{"formula": "second transition state in the aqueous cleavage of the Si-Si bond of Si(OH)3-SiH3 (a cluster model of silicon) by H3PO4", "case": "3 further explicit waters, etchant at 1 mol/L, associative path; at this point: Si-Si breaks and 3 H transfers", "xc": "ωB97M-V/SMD//B3LYP-D4", "Wiberg bond index of the Si–Si bond to the leaving group": 0.19, "IAO net charge q(Si) of the central atom [e]": 1.89, "IAO atomic charge on the departing Si atom [e]": -0.29}
{"formula": "AlF* + H* → HF* + Al* on Al₃Ta(110) (Al termination)", "xc": "optB88-vdW//rev-vdW-DF2", "remark": "this method puts whole depositions too far uphill", "ΔrE for separately adsorbed species [eV]": 1.20}
{"formula": "CW", "sg": "P6̄m2, no. 187", "case": "vacancy-assisted silver migration, substitutional on the W site, paired with V_W", "xc": "r2SCAN", "remark": "not checked against measurements", "vacancy–solute binding energy, positive for attraction [eV]": 1.07}
{"formula": "am-InGaZnO₄", "case": "O atom (bonded to 1 In, 1 Ga and 2 Zn; 3.85 Å from the defect) at interstitial H (charge -1; as a hydroxyl; nearest metals Zn at 2.4 Å, Zn at 2.5 Å, Ga at 2.5 Å, Ga at 2.5 Å and In at 2.8 Å)", "xc": "LAK on r²SCAN geometries", "remark": "such values missed their lab check; a learned potential made the glass; metals trap two of the electrons, and in HSE06 such forms are almost never as stable as charge +1", "oxygen-17 quadrupolar coupling C_Q [MHz]": -2.74}
{"formula": "gaseous TaHCp2", "xc": "r²SCAN-D4//ωB97X-D3(BJ)", "remark": "the singlet is spin-contaminated, so the true gap may be twice this; strong spin-orbit coupling is left out", "ΔEST (singlet minus triplet) [kJ mol⁻¹]": 19.1}
{"formula": "freestanding (100)-oriented Hf₀.₅Zr₀.₅O₂ thin film 6 cation layers thick, cut from the ferroelectric orthorhombic Pca2_1 phase", "case": "1:1 replacement of O with NH on both faces, 1 per face per 26 Å² cell, Hf and Zr occupying alternate planes, polar along c", "xc": "LDA on r²SCAN+rVV10 geometries", "remark": "not checked against measurements; sensitive to the arrangement of H", "vacuum level on the side the polarization points toward minus that on the opposite side [eV]": -0.20}
{"formula": "Cu-decorated Σ9 (221)[11̄0] symmetric tilt grain boundary in fcc Rh", "case": "on Rh sites, solute coverage 2.31 atoms/nm²", "xc": "r²SCAN + Landauer transport", "remark": "this method missed its lab check on pure metals' clean boundaries; may not be converged", "additional specific resistance due to the solute [fΩ m²]": 0.087, "RA [fΩ m²]": 0.491, "mean electron reflectance [%]": 52.5, "G/A (Landauer) [×10¹⁵ S/m²]": 1.070}
{"formula": "hydroxylated bixbyite In2O3(111), with 3.4 bridging OH per nm², after replacing 0.6 OH per nm² by Br", "case": "1.78 nm² cell", "xc": "r²SCAN+rVV10", "vacuum level offset between the modified and unmodified surfaces (modified minus unmodified), referenced to the bulk-like region of the slab [eV]": 0.37}
{"formula": "fluorine-doped silicate glass (SiOF) with 7 at% F (Si₃₆F₈O₆₈ supercell)", "case": "reaction Si-F + H2 → Si-H + HF of one molecule with one Si-F bond, for one reaction site picked to give a low-energy product, where F bonded to 1 Si is displaced from Si bonded to 1 F and 3 O, breaking a 1.58 Å bond", "xc": "r²SCAN on r²SCAN+rVV10 geometries", "remark": "the same calculation in r2SCAN+rVV10 missed its lab check on reaction energies; the glass is a bond-switching model", "reaction energy ΔE (from the isolated molecule and bare glass, byproduct released as gas, negative if favorable) [eV]": 1.38}
{"formula": "monoclinic HfO2(010) between TiN(001) electrodes with 3.7 more O per nm²", "case": "N atom (bonded to 6 Ti at 2.09 to 2.12 Å; 4.3 Å into the electrode from the electrode's outer plane) in a stack", "xc": "LAK ΔSCF on r²SCAN geometries", "remark": "atoms' shifts narrowly missed their lab check; one small model of the interface", "XPS binding energy of N 1s with respect to the Fermi level, calibrated to a single experimental line [eV]": 397.09, "N 1s CLS vs. mean BE inside the electrode [eV]": 0.00}
{"formula": "amorphous mixed oxide of indium, gallium and zinc in the atomic proportions 4:1:1", "case": "O atom (neighbours Ga at 1.93 Å (which has 5 O), In at 2.12 Å (6 O), In at 2.27 Å (6 O), In at 2.58 Å (6 O); 2.44 Å from the defect) at interstitial H (charge -1; as H on metal; nearest metals In at 1.9 Å, In at 2.2 Å, In at 2.5 Å, In at 2.6 Å and Zn at 3.2 Å)", "xc": "HSE06 on r²SCAN geometries", "remark": "such values missed their lab check; a learned potential made the glass; usually not the lowest form at this charge; includes a lasting rearrangement of the glass", "oxygen-17 quadrupolar coupling C_Q [MHz]": -2.45, "asymmetry parameter η of the electric field gradient tensor": 0.34}
{"formula": "gaseous Mo(NCMe)⁻", "case": "sextet, anion of: (acetonitrile)molybdenum", "xc": "PBE0-D3(BJ)//ωB97X-D3(BJ)", "remark": "the quartet is spin-contaminated, so the true gap may differ much; a ground state's spin is unsure", "electronic energy difference E(quartet) − E(sextet) [eV]": 0.13}
{"formula": "AlBW MAB phase", "case": "(001) single crystal, in-plane transport perpendicular to [100], fully diffuse surface scattering (p = 0)", "xc": "r²SCAN + a Boltzmann size-effect model", "remark": "not checked against measurements; its bulk resistivity comes from a calculation that missed its lab check", "ρ_film (5 nm, 295 K) [μΩ-cm]": 114, "ρ_film (10 nm, 295 K) [μΩ-cm]": 85.8, "ρ_film (20 nm, 295 K) [μΩ-cm]": 70.8}
{"formula": "clean ruthenium (0001) surface", "case": "bis(ethylbenzene)molybdenum adsorbed, A = 1.01 nm² per cell", "xc": "r²SCAN+rVV10", "remark": "a structure isn't fully relaxed; crowded by its periodic images; the adsorbed molecule has a nearly broken bond", "non-dissociative adsorption energy (negative if bound) [eV]": -3.41}
{"formula": "nitrogen incorporated in place of oxygen in an amorphous oxide of In, Ga and Zn in the atomic ratio 1:3:2", "case": "on a host O site, original nearest neighbours Ga (1.82 Å), Ga (1.83 Å) and Zn (1.99 Å)", "xc": "HISS", "remark": "a learned potential made the glass; not checked against measurements, and a related check on crystals missed; a single hole may be bound too weakly; one site in one model", "effective Hubbard correlation energy U of the defect [eV]": 0.41}
{"formula": "(100)-oriented TiO₂/SiO₂ superlattice in the rutile structure", "case": "2 and 2 cation planes in turn, stress-free, space group Pmn21, the ideal rutile cell's axes, single domain at 0 K and fixed strain", "xc": "LDA", "remark": "the same calculation in r2SCAN+rVV10 missed its lab check; undoped rutile TiO2 comes out much too soft", "secant permittivity along the layer normal between ±1 MV/cm": 21.0, "dielectric polarisation induced along the layer normal by a 1 MV cm⁻¹ field [μC/cm2]": 1.77, "Wst (1 MV/cm, E ⊥ layers) [J/cm³]": 0.89}
{"formula": "bare silicon (001) wafer surface, 2×1 reconstructed", "case": "reaction SiH2Cl2(g) → SiHCl2* + H* (dissociative adsorption; SiHCl2 goes to the Ge atom and H to the Si atom) at neighbouring atoms of two dimers in one row (bare Si and bare Ge), A = 2.36 nm² per surface cell", "xc": "transition-state theory on RPBE//r²SCAN+rVV10", "remark": "r2SCAN+rVV10 missed its lab check on barriers; the path was followed in a higher electronic state", "log10 of the reaction rate per free site in s⁻¹ from the gas at 1 Torr and 400 °C": -3.7, "log10 of the reaction rate per free site in s⁻¹ from the gas at 1 Torr and 600 °C": -2.5, "log10 of the reaction rate per free site in s⁻¹ from the gas at 1 Torr and 800 °C": -1.7, "log10 of the reaction rate per free site in s⁻¹ from the gas at 1 Torr and 1000 °C": -1.2}
{"formula": "rutile (O₂Ti)", "case": "pair made of aluminum at the titanium position and an oxygen vacancy, charge +2, spin 1/2, about C1 symmetry, nucleus: Ti with 6 O at 1.86 to 2.08 Å, 4.31 Å from the atom with the most spin", "xc": "r²SCAN on HSE06 geometries", "remark": "in a test radical the isotropic part was over 25% off the all-electron value", "A_iso(⁴⁷Ti) [MHz]": -1.83, "anisotropic HFCC b(⁴⁷Ti) in A∥ = A_iso + 2b [MHz]": -0.27}
{"formula": "GePdSc", "sg": "P6̄2m, no. 189", "case": "geometry optimized at the r²SCAN level", "xc": "HSE06 + Boltzmann transport with a constant relaxation time", "remark": "the same calculation in r2SCAN missed its lab check on Hall coefficients for a constant mean free path", "ordinary RH (B ∥ a, B → 0, 295 K) [×10⁻¹⁰ m³/C]": 1.20, "ordinary part of the weak-field Hall coefficient at 295 K for H//c (RH < 0 if electron-like) [×10⁻¹⁰ m³/C]": 1.72, "orientationally averaged weak-field ordinary Hall coefficient at 295 K [×10⁻¹⁰ m³/C]": 1.37}
{"formula": "OH- and NH-terminated β-Si₃N₄(0001) (6.0 OH/nm², 6.0 NH/nm²)", "case": "reaction aniline → NHPh* + H* (by N-H scission, opening one of the surface's Si-N bonds), A = 1.50 nm² per cell", "xc": "r²SCAN+rVV10", "remark": "the slab has a lower form", "dTS(H–N) of the bond formed in the reaction [Å]": 1.51, "dTS(N–Si) of the bond formed in the reaction [Å]": 1.85, "dTS(N–H) of the bond cleaved in the reaction [Å]": 1.13, "dTS(N–Si) of the bond cleaved in the reaction [Å]": 2.48, "lower limit on the imaginary-mode wavenumber at the TS [1/cm]": 602}
{"formula": "pristine AlN(101̄0) after adsorption of 4.3 HCl/nm²", "case": "surface area of 0.93 nm² per cell", "xc": "r²SCAN+rVV10", "remark": "from a provisional projection", "⟨ICOHP⟩ of intact N–Al back bonds, before modification, surface N sites taking up 1 added H [eV]": -6.81, "mean ICOHP per intact N–Al back bond in the modified surface, surface N carrying 1 added H [eV]": -5.52}
{"formula": "Ag", "sg": "Fm3̄m, no. 225", "case": "Al_Ag at the (111) intrinsic stacking fault, relative to the bulk site", "xc": "RPBE on rescaled r²SCAN geometries (VASP)", "remark": "not checked against measurements", "site energy at 1.2 Å from the fault center (hexagonal stacking) [eV]": -0.009, "site energy at 3.6 Å from the fault center (cubic stacking) [eV]": 0.004}
{"formula": "the gas-phase ion-pair formation e⁻ + SiH(vinyl) → Si(vinyl)⁺ + H⁻ + e⁻", "xc": "CCSD(T)//ωB97X-D3(BJ)", "remark": "not checked against measurements", "thermochemical threshold at 0 K [eV]": 9.32}
{"formula": "O₆Pb₂TiZr", "sg": "R3m, no. 160", "case": "lanthanum at the zirconium position", "xc": "r2SCAN", "remark": "this charge state isn't settled", "shortest La–O separation, defect charge +3 [Å]": 2.22, "Δr(La) from the lattice site, q = +3 [Å]": 0.28, "shortest La–O separation, defect charge -1 [Å]": 2.26, "Δr(La) from the lattice site, q = -1 [Å]": 0.07}